First-principles data

Q: What does r2SCAN+D3(BJ)-ATM+SOC give for the (001) surface plane of AgAl in P21/m, monoclinic (13.3 Å slab) (remark: doubtful: it includes the strain energy of another functional's geometry)?
A: The surface energy σ is 1.19 J m-2.

Task: estimate the GGA-PBEsol result for SrPt4P6 in C2/c (remark: doubtful).
Answer: direction-averaged hole mass mh (harmonic mean) 0.738 m_e

Task: estimate the HSE06 result for CdAl4Sb4S in R3m.
Answer: calculated bandgap 1.34 eV

Q: What does GGA-PBEsol give for the (101) surface plane of ordered Mg0.2Zn0.8Zr in P4/mmm, tetragonal (9.7 Å slab)?
A: The vacuum work function is 3.92 eV.

Task: estimate the PET-OMAD-S+D3(BJ) (machine-learned potential) result for zinc orthovanadate in R-3m, rhombohedral.
Answer: cell volume per atom 10.8 Å^3/atom

Q: What does MS0 give for La4Pt in I4/m (remark: doubtful: the average over energy may be far from the value at the Fermi level itself, and can even change the other way)?
A: The electronic DOS in a window of about ±0.4 eV centered on the Fermi energy is 1.236 states/eV per atom.

Task: estimate the r²SCAN result for HgZnS2 in Cm.
Answer: cell volume per atom 22.5 Å^3/atom

Task: estimate the vdW-DF-cx result for the (11-20) surface plane of IrRu3 in P-6m2, hexagonal (6.7 Å slab).
Answer: vacuum work function 4.36 eV

Q: What does r²SCAN give for the neutral Ca self-interstitial in Al2CaPdPt in P4/nmm, tetragonal (30-atom simulation cell, with respect to the elemental phases)?
A: The ΔEf is 2.79 eV.

Task: estimate the LDA result for neutral antisite Si on the Ni sublattice in NiSiTa in Pnma, orthorhombic (24-atom simulation cell, with respect to the elemental phases) (remark: doubtful: it includes the strain energy of another functional's geometry).
Answer: ΔEf 1.06 eV

Q: What does HSE06 give for a neutral vacant La site (next to 2 C, 1 N and 3 O) in CLa6N2O3 in C2/m, monoclinic (36-atom supercell)?
A: The electronic DOS in a window of about ±0.4 eV centered on the Fermi energy is 0.157 states/eV per atom.

Q: What does r²SCAN give for ordered Nb0.6Ta0.4N in Cm, monoclinic?
A: The mass per unit volume is 10.88 g cm⁻³, the average nearest-neighbour interatomic distance is 2.224 Å, the a is 7.700 Å, the lattice parameter b is 2.947 Å, the length of lattice vector c is 10.04 Å and the β (conventional cell) is 107.9 °.